r²SCAN run on Rh₂Sb (space group Fm3̄m, no. 225) finished: net moment = 0.00 μB per atom
r²SCAN run on Ge₂N (space group P2₁, no. 4) finished: net moment = 0.00 μB per atom
r²SCAN+rVV10 run on BiTe₃ (space group R3̄m, no. 166) finished: net moment = 0.00 μB per atom
r²SCAN+rVV10 run on RuNF₂ (space group C2/m, no. 12) finished: net moment = 0.00 μB per atom
r²SCAN run on TaNi3CuZn2Al (space group P4/nmm) finished: net moment = 0.00 μB per atom
r²SCAN+rVV10 run on GaSn3Sb (space group C2/m) finished: net moment = 0.00 μB per atom
r²SCAN+rVV10 run on Bi₂ZnZrO₆ (space group Cc, no. 9) finished: net moment = 0.00 μB per atom
r²SCAN+U run on FeRhO3 (space group R-3) finished: net moment = 0.00 μB per atom
r²SCAN+rVV10 run on VAg₂As₂ (space group C2/m, no. 12) (remark: the magnetic order is undecided) finished: net moment = 0.23 μB per atom
r²SCAN+U+rVV10 run on Zn₂MnSnO₆ (space group R3̄m, no. 166) (remark: the magnetic order is undecided) finished: net moment = 0.34 μB per atom
r²SCAN run on KBa₂SrCrTiRu₂O₁₂ (space group P2₁/m, no. 11) finished: net moment = 0.00 μB per atom
r²SCAN run on Ti₇MnAl₂₄ (space group Pm3̄m, no. 221) finished: net moment = 0.15 μB per atom
r²SCAN+U run on CaNiScO₄ (space group Pc, no. 7) finished: net moment = 0.14 μB per atom
r²SCAN run on Ba₆ScTaTc₄O₁₈ (space group P6₃mc, no. 186) finished: net moment = 0.00 μB per atom
r²SCAN+rVV10 run on TaNF₂ (space group Imma, no. 74) finished: net moment = 0.00 μB per atom
r²SCAN run on lithium pertechnetate (space group P1̄, no. 2) finished: net moment = 0.00 μB per atom
r²SCAN+rVV10 run on MgMnFeS3 (space group P3m1) finished: net moment = 0.00 μB per atom
r²SCAN run on ScFe (space group C2/m, no. 12) (remark: the magnetic order is undecided) finished: net moment = 0.85 μB per atom
r²SCAN run on Fe₄Al₂GeSi (space group P4/mmm, no. 123) (remark: the magnetic order is undecided) finished: net moment = 0.09 μB per atom
r²SCAN+rVV10 run on Ti₃Cu₃Sb₄ (space group R3̄m, no. 166) finished: net moment = 0.00 μB per atom
r²SCAN run on FeGeSi (space group Cmce, no. 64) finished: net moment = 0.00 μB per atom
r²SCAN run on Mn₂CoGe₂ (space group P6̄m2, no. 187) finished: net moment = 0.00 μB per atom
r²SCAN+U run on NaY3FeOs3O14 (space group R-3m) finished: net moment = 0.00 μB per atom
r²SCAN run on Zr₃NbNi₂ (space group Fd3̄m, no. 227) finished: net moment = 0.00 μB per atom
r²SCAN+rVV10 run on CrFe3As3 (space group P21/m) finished: net moment = 0.00 μB per atom
r²SCAN run on FeGa2Al6 (space group P-62m) finished: net moment = 0.00 μB per atom
GGA-PBEsol run on Ca₃La₂Fe₂Nb₂As₂N₆S (space group I4/mmm, no. 139) finished: net moment = 0.00 μB per atom
r²SCAN+rVV10 run on NdAlBi₂ (space group P3, no. 143) (remark: 4f moments left out) finished: net moment = 0.00 μB per atom
r²SCAN run on FeRu₃Os₂Al₄ (space group P4/mmm, no. 123) finished: net moment = 0.00 μB per atom
r²SCAN run on Ba2GdRuO5N (space group I4mm) (remark: the magnetic order is undecided) finished: net moment = 0.00 μB per atom
r²SCAN run on Ba₃Sb₂P₄ (space group P2₁/c, no. 14) finished: net moment = 0.00 μB per atom
r²SCAN run on GaZr₂MoN₅ (space group C2/m, no. 12) finished: net moment = 0.00 μB per atom